First-principles data

Q: What does SCAN+rVV10 give for tetragonal Yb-Ni-In compound YbNiIn5 in P4/mmm (remark: 4f levels left out)?
A: The theoretical band gap is 0.00 eV.

Task: estimate the GGA-PBEsol result for rhombohedral In2Al3P5 (indium aluminum phosphide) in R3m.
Answer: orientationally averaged effective hole mass (harmonic average) 0.284 m₀